K2InSb2 in #62, temperature: 300, carriers: electrons, doping: 19
functional: r2SCAN
electron drift mobility along the second-best axis at room temperature from AMSET: 7 cm²/Vs
polar optical phonon (POP) fraction of intrinsic electron scattering at room temperature: 97 %
electron POP scattering rate at room temperature (undoped crystal): 155.5 per ps
AMSET carrier mobility at an n-type doping level of 10¹⁹ cm⁻³ and T = 300 K: 19 cm²/Vs
n-type electrical conductivity from AMSET at a carrier density of 10¹⁹ cm⁻³ and T = 300 K: 31 S/cm
deformation potential constant E1 for electrons: 1.2 eV

TiRuTe in #216
functional: PBEsol
mass density: 8.24 g/cm³